Within r2SCAN+rVV10, H-terminated Ge(110) (one H per top Ge atom) with 1.5 HCl per nm² adsorbed (surface area of 1.36 nm² per cell) (remark: a rebuilt layer, which a real surface needn't reach; from a provisional projection) is found to have a mean Cl-Ge ICOHP for added Cl bonded to 1 Ge of -5.72 eV and an ICOBI-derived mean bond order of Cl–Ge bonds formed by added Cl having 1 Ge in the first coordination shell of 0.82.